DFT results

GGA-PBEsol predicts that LaYGaAl [F-43m] has a density of states within about 0.2 eV of the Fermi energy of 0.431 states/eV per atom, an average vF of 4.737 10⁵ m/s, a Voigt–Reuss–Hill shear modulus of 37.81 GPa, a Hill-averaged Young's modulus of 94.44 GPa, an elastic stiffness constant C11 of 87.59 GPa and an elastic stiffness constant C12 of 50.26 GPa.
GGA-PBEsol predicts that monoclinic rubidium tin magnesium telluride (Rb₂SnMg₂Te₄) [C2/m, no. 12] has a calculated VBM–CBM gap of 1.14 eV.
GGA-PBEsol gives tetragonal ordered KMg₀.₅Cd₀.₅P [P4̄m2, no. 115] a formation energy per atom of -0.52 eV atom⁻¹.
r²SCAN predicts that tetragonal Mo₂Ru₃Al intermetallic [P4/mmm, no. 123] has a formation energy per atom of -0.21 eV atom⁻¹.